LAK ΔSCF on r2SCAN geometries gives a Ga atom (neighbours O at 1.85, 1.87 and 1.87 Å; H at 1.58 Å; nearest metal Ga at 2.88 Å; 1.58 Å from the defect) at interstitial H (charge -1; as H on metal; nearest metals Ga at 1.6 Å, In at 2.3 Å, In at 2.9 Å, In at 3.5 Å and In at 3.6 Å) in non-crystalline In-Ga oxide of metal composition In:Ga = 2:1 (remark: not checked against measurements; a learned potential made the glass; usually not the lowest form at this charge; includes a lasting rearrangement of the glass; without the cell's charged background, about 0.2 eV higher per unit of positive charge) a core-level Ga 2p binding-energy shift (relative to its element's mean in the defect-free film) of -0.24 eV. LAK ΔSCF on r2SCAN geometries gives a Ga atom (neighbours O at 1.82, 1.84, 1.86 and 1.89 Å; nearest metal Zn at 2.94 Å) in amorphous In-Ga-Zn-O (In:Ga:Zn = 2:1:3) (defect-free, melt-quenched sample 3) (remark: not checked against measurements; a learned potential made the glass) a core-level Ga 2p binding-energy shift (relative to its element's mean in the defect-free film) of 0.30 eV. LAK ΔSCF on r2SCAN geometries predicts that a Ga atom (neighbours O at 1.80, 1.85 and 1.90 Å; H at 1.66 Å; nearest metal Ga at 3.07 Å; 1.66 Å from the defect) at an O vacancy holding one H (charge +1; as H on metal; the missing O was bonded to 1 In and 2 Ga; nearest metals Ga at 1.7 Å, In at 2.2 Å, Ga at 2.4 Å, In at 3.2 Å and Ga at 3.6 Å) in non-crystalline In-Ga oxide of metal composition In:Ga = 1:2 (remark: not checked against measurements; a learned potential made the glass; without the cell's charged background, about 0.2 eV higher per unit of positive charge) has a core-level Ga 2p binding-energy shift (relative to its element's mean in the defect-free film) of 0.39 eV. HSE06 ΔSCF on r2SCAN geometries gives a Ga atom (with a share of the trapped electrons; neighbours O at 1.88, 1.90 and 2.02 Å; nearest metal Ga at 2.44 Å; 1.7 Å from the defect) at an O vacancy (charge 0; the missing O was bonded to 2 Ga and 1 Zn; nearest metals Ga at 1.6 Å, Ga at 1.7 Å, Zn at 2.7 Å, Ga at 3.4 Å and Zn at 3.5 Å) in amorphous In-Ga-Zn-O (In:Ga:Zn = 2:3:1) (remark: not checked against measurements; a learned potential made the glass) a core-level Ga 2p binding-energy shift (relative to its element's mean in the defect-free film) of 0.05 eV. PBEsol ΔSCF on r2SCAN geometries predicts that Cd on Ga's site in wurtzite GaN (space group P63mc) (charge -1, atom: Ga with 4 N at 1.89 to 1.96 Å, 3.2 Å from the defect) (remark: such values missed their lab check, which had only other elements) has a core-level Ga 2p binding-energy shift (relative to the perfect crystal) of -0.50 eV. LAK ΔSCF on r2SCAN geometries gives a Ga atom (with a share of the trapped electrons; neighbours O at 1.94, 1.95, 1.99 and 2.14 Å; nearest metal Ga at 2.44 Å; 1.71 Å from the defect) at an O vacancy with one H 3.0 Å away (charge -1; as H on metal; the missing O was bonded to 3 Ga; the metals nearest to the vacant site are Ga at 1.4 Å, Ga at 1.7 Å, Ga at 2.2 Å, Ga at 3.5 Å and Ga at 3.5 Å) in non-crystalline In-Ga oxide of metal composition In:Ga = 1:5 (remark: not checked against measurements; a learned potential made the glass; metals trap two of the electrons, and in HSE06 such forms are almost never as stable as charge +1; includes a lasting rearrangement of the glass; without the cell's charged background, about 0.2 eV higher per unit of positive charge) a core-level Ga 2p binding-energy shift (relative to its element's mean in the defect-free film) of -0.53 eV. HSE06 ΔSCF on r2SCAN geometries gives a metal with a share of the trapped electrons at an O vacancy (charge 0) in amorphous InGaZnO4 of low density (5.24 g/cm³) (remark: not checked against measurements; a learned potential made the glass; some sites aren't minima in HSE06; some sites include a lasting rearrangement of the glass) a core-level Ga 2p binding-energy shift (relative to its element's mean in the defect-free film, mean over 26 sites where that is Ga) of -0.38 eV, a core-level Ga 2p binding-energy shift (relative to its element's mean in the defect-free film, lowest of 26 sites where that is Ga) of -0.76 eV, a core-level Ga 2p binding-energy shift (relative to its element's mean in the defect-free film, highest of 26 sites where that is Ga) of 0.16 eV and a scatter (1σ) of the core-level Ga 2p binding-energy shift (over 26 sites where that is Ga) of 0.26 eV. HSE06 ΔSCF on r2SCAN geometries predicts that a Ga atom (with a share of the trapped electrons; neighbours O at 1.85, 1.86 and 1.93 Å; nearest metal Ga at 2.47 Å; 4.62 Å from the defect) at interstitial H (charge -1; as a hydroxyl; nearest metals Ga at 2.5 Å, Ga at 2.7 Å, Ga at 3.1 Å, Ga at 3.3 Å and Ga at 3.3 Å) in non-crystalline Ga-Zn oxide of metal composition Ga:Zn = 2:1 (remark: not checked against measurements; a learned potential made the glass; metals trap two of the electrons; includes a lasting rearrangement of the glass; without the cell's charged background, about 0.2 eV higher per unit of positive charge) has a core-level Ga 2p binding-energy shift (relative to its element's mean in the defect-free film) of -0.28 eV. HSE06 ΔSCF on r2SCAN geometries gives an As vacancy defect paired with a substitutional Mg impurity at the Ga site in zinc-blende GaAs (charge +2, atom: Ga with 3 As at 2.39 to 2.40 Å, 3.0 Å from the defect) (remark: such values missed their lab check, which had only other elements; one k-point can split like atoms by about 0.3 eV) a core-level Ga 2p binding-energy shift (relative to the perfect crystal) of 1.05 eV. r2SCAN ΔSCF on HSE06 geometries gives a Ga atom (bonded to 3 N at 1.92 to 1.95 Å and 1 S at 2.26 Å; bonded to the added S; 1.7 Å into the Al0.25Ga0.75N from the interface at the N face (000-1) of Al0.25Ga0.75N) at an N dangling bond (backed by two Ga and one Al) with S in place of the N (charge 0; 0.6 Å into the Al0.25Ga0.75N from the interface at the N face (000-1) of Al0.25Ga0.75N) in a stack of Al2O3 on Al0.25Ga0.75N(0001) (remark: atoms' shifts narrowly missed their lab check; one small model of the interface; the glass has partly ordered) a core-level Ga 2p binding-energy shift (relative to the same atom without the defect) of 0.07 eV. LAK ΔSCF on r2SCAN geometries predicts that a Ga atom (with a share of the trapped electrons; neighbours O at 1.88, 1.97, 2.08 and 2.08 Å; nearest metal Ga at 2.54 Å; 1.65 Å from the defect) at an O vacancy (charge 0; the missing O was bonded to 3 Ga; nearest metals Ga at 1.4 Å, Ga at 1.7 Å, Ga at 2.3 Å, Ga at 3.0 Å and Ga at 3.6 Å) in amorphous form of Ga2O3 (remark: not checked against measurements; a learned potential made the glass) has a core-level Ga 2p binding-energy shift (relative to its element's mean in the defect-free film) of -0.54 eV. HSE06 ΔSCF on r2SCAN geometries predicts that a Ga atom (neighbours O at 1.87, 1.92 and 1.93 Å; H at 1.56 Å; nearest metal Ga at 3.04 Å; 1.56 Å from the defect) at an O vacancy with one H 2.9 Å away (charge -1; as H on metal; the missing O was bonded to 3 Ga; the metals nearest to the vacant site are Ga at 1.6 Å, Ga at 1.6 Å, Ga at 2.1 Å, Ga at 3.4 Å and Ga at 3.4 Å) in non-crystalline Ga-Zn oxide of metal composition Ga:Zn = 5:1 (remark: not checked against measurements; a learned potential made the glass; metals trap two of the electrons; without the cell's charged background, about 0.2 eV higher per unit of positive charge) has a core-level Ga 2p binding-energy shift (relative to its element's mean in the defect-free film) of -0.29 eV. PBEsol ΔSCF on HSE06 geometries gives a Ga atom (bonded to 3 N at 1.99 to 2.03 Å and 1 Si at 2.53 Å; 0.0 Å from the defect's centre; 0.5 Å into the Al0.25Ga0.75N from the interface at the metal face (0001) of Al0.25Ga0.75N) at a Ga dangling bond (backed by three N) (charge -1; 0.5 Å into the Al0.25Ga0.75N from the interface at the metal face (0001) of Al0.25Ga0.75N) in a stack of Si3N4 on the polar faces of Al0.25Ga0.75N (remark: atoms' shifts narrowly missed their lab check; one small model of the interface; the defect has rebonded away from its first site) a core-level Ga 2p binding-energy shift (relative to the mean line inside the Al0.25Ga0.75N without the defect) of -0.49 eV, an initial-state part of the Ga 2p shift (relative to the mean line inside the Al0.25Ga0.75N without the defect) of -0.30 eV and a final-state (screening) part of the Ga 2p shift (relative to the mean line inside the Al0.25Ga0.75N without the defect) of -0.19 eV. HSE06 ΔSCF on r2SCAN geometries predicts that a random atom in amorphous In-Ga-Zn oxide (In:Ga:Zn = 2:1:1) (defect-free) (remark: not checked against measurements; a learned potential made the glass) has a core-level Ga 2p binding-energy shift (relative to its element's mean in the defect-free film, mean over 16 sites) of -0.07 eV, a core-level Ga 2p binding-energy shift (relative to its element's mean in the defect-free film, lowest of 16 sites) of -0.46 eV, a core-level Ga 2p binding-energy shift (relative to its element's mean in the defect-free film, highest of 16 sites) of 0.43 eV, a scatter (1σ) of the core-level Ga 2p binding-energy shift (over 16 sites) of 0.25 eV and a core-level Ga 2p binding-energy shift (relative to its element's mean in the defect-free film, mean over the 10 sites where it's bonded to 4 O) of -0.08 eV. r2SCAN ΔSCF on HSE06 geometries predicts that a Ga atom (bonded to 3 N at 1.90 to 1.96 Å and 1 F at 1.99 Å; bonded to the added F; 0.9 Å into the Al0.25Ga0.75N from the interface at the metal face (0001) of Al0.25Ga0.75N) at a Ga dangling bond (backed by three N) with added F (charge 0; 0.2 Å into the Al0.25Ga0.75N from the interface at the metal face (0001) of Al0.25Ga0.75N) in a stack of SiO2 on the polar faces of Al0.25Ga0.75N (remark: atoms' shifts narrowly missed their lab check; one small model of the interface) has a core-level Ga 2p binding-energy shift (relative to the mean line inside the Al0.25Ga0.75N without the defect) of 0.64 eV. PBEsol ΔSCF on HSE06 geometries gives a Ga atom (bonded to 3 N at 1.97 to 2.10 Å and 1 Ga at 2.67 Å; 1.8 Å from the defect's centre; 3.9 Å into the GaN from the interface at the N face (000-1) of GaN) at an N vacancy (charge -1; 3.6 Å into the GaN from the interface at the N face (000-1) of GaN) in a stack of pseudomorphic Al0.25Ga0.75N on GaN(0001) (remark: atoms' shifts narrowly missed their lab check; one small model of the interface; the alloy is an ordered stand-in) a core-level Ga 2p binding-energy shift (relative to the mean line inside the GaN without the defect) of -0.79 eV, an initial-state part of the Ga 2p shift (relative to the mean line inside the GaN without the defect) of -0.29 eV and a final-state (screening) part of the Ga 2p shift (relative to the mean line inside the GaN without the defect) of -0.50 eV. HSE06 ΔSCF on r2SCAN geometries gives Ga on Si's site next to Pt on Si's site in diamond cubic Si (space group Fd-3m) (charge -1, atom: Ga with 3 Si at 2.39 to 2.41 Å and 1 Pt at 2.49 Å, part of the defect) (remark: such values missed their lab check, which had only other elements; the ground state's spin is unsure; one k-point can split like atoms by about 0.3 eV) a core-level Ga 2p binding-energy shift (relative to Ga on Si's site at charge -1) of 0.42 eV. HSE06 ΔSCF on r2SCAN geometries predicts that a Ga atom (neighbours O at 1.83, 1.94 and 1.95 Å; H at 1.55 Å; nearest metal Ga at 3.09 Å; 1.55 Å from the defect) at interstitial H (charge -1; as H on metal; nearest metals Ga at 1.6 Å, Ga at 1.9 Å, Zn at 3.1 Å, In at 3.1 Å and Ga at 3.4 Å) in amorphous In-Ga-Zn-O (In:Ga:Zn = 2:1:2) (remark: not checked against measurements; a learned potential made the glass; usually not the lowest form at this charge; includes a lasting rearrangement of the glass; without the cell's charged background, about 0.2 eV higher per unit of positive charge) has a core-level Ga 2p binding-energy shift (relative to its element's mean in the defect-free film) of 0.08 eV. r2SCAN ΔSCF predicts that a Ga atom (with a share of the trapped electrons; neighbours O at 1.89, 1.91 and 1.92 Å; nearest metal Zn at 2.45 Å; 3.36 Å from the defect) at interstitial H (charge -1; as a hydroxyl; nearest metals Zn at 2.5 Å, Zn at 2.6 Å, Ga at 2.7 Å, In at 2.9 Å and Zn at 3.0 Å) in amorphous In-Ga-Zn-O (In:Ga:Zn = 1:1:2) (remark: not checked against measurements; a learned potential made the glass; metals trap two of the electrons, and in HSE06 such forms are almost never as stable as charge +1; includes a lasting rearrangement of the glass; without the cell's charged background, about 0.2 eV higher per unit of positive charge) has a core-level Ga 2p binding-energy shift (relative to its element's mean in the defect-free film) of -0.64 eV. HSE06 ΔSCF predicts that a Ga atom (bonded to 5 O at 1.95 to 2.23 Å and 1 Ga at 2.61 Å; 1.9 Å from the defect's centre; 2.1 Å into the β-Ga2O3 from the interface) at an O vacancy (charge 0; 0.8 Å into the β-Ga2O3 from the interface) in a stack of a-Al2O3/(-201) β-Ga2O3 heterostructure (remark: atoms' shifts narrowly missed their lab check; one small model of the interface; the glass has partly ordered) has a core-level Ga 2p binding-energy shift (relative to the mean line inside the β-Ga2O3 without the defect) of -0.30 eV. HSE06 ΔSCF predicts that a Ga atom (bonded to 4 O at 1.81 to 1.89 Å; 1.8 Å from the defect's centre; 4.4 Å into the amorphous InGaZnO4 from the interface) at a Ga vacancy with added 3 H (charge 0; 3.0 Å into the amorphous InGaZnO4 from the interface) in a stack of amorphous SiO2/amorphous InGaZnO4 heterostructure (remark: atoms' shifts narrowly missed their lab check; one small model of the interface; includes a wider rearrangement of the stack; an unsure alignment; atoms move off their sites) has a core-level Ga 2p binding-energy shift (relative to the mean line inside the amorphous InGaZnO4 without the defect) of 0.40 eV. r2SCAN ΔSCF predicts that a Ga atom (neighbours O at 1.86, 1.93, 1.94, 1.97 and 2.01 Å; nearest metal Ga at 3.13 Å) in amorphous In-Ga oxide (In:Ga = 3:1) (defect-free, quenched sample 5) (remark: not checked against measurements; a learned potential made the glass) has a core-level Ga 2p binding-energy shift (relative to its element's mean in the defect-free film) of -0.35 eV. r2SCAN ΔSCF on HSE06 geometries predicts that a Ga atom (bonded to 3 N at 1.93 to 1.96 Å; 1.9 Å from the defect's centre; 4.4 Å into the GaN from the interface) (the lower in binding energy of 2 such) at an N vacancy (charge +1; 3.4 Å into the GaN from the interface) in a stack of SiO2/GaN(1-100) (remark: atoms' shifts narrowly missed their lab check; one small model of the interface) has a core-level Ga 2p binding-energy shift (relative to the same atom without the defect) of 0.44 eV. LAK ΔSCF on r2SCAN geometries gives a Ga atom (neighbours O at 1.79, 1.90, 1.91 and 1.94 Å; nearest metal Ga at 2.81 Å; 2.4 Å from the defect) at an O vacancy (charge +2; the missing O was bonded to 1 Ga and 2 Zn; nearest metals Zn at 1.8 Å, Ga at 2.4 Å, Zn at 2.5 Å, Zn at 2.7 Å and Ga at 2.8 Å) in amorphous In-Ga-Zn-O (In:Ga:Zn = 1:3:6) (remark: not checked against measurements; a learned potential made the glass; includes a lasting rearrangement of the glass; without the cell's charged background, about 0.2 eV higher per unit of positive charge) a core-level Ga 2p binding-energy shift (relative to its element's mean in the defect-free film) of 0.68 eV.